Simulation summary

r2SCAN+U gives vanadyl dibromide (VOBr$_2$) (Imm2) a formation energy of -1.48 eV/atom.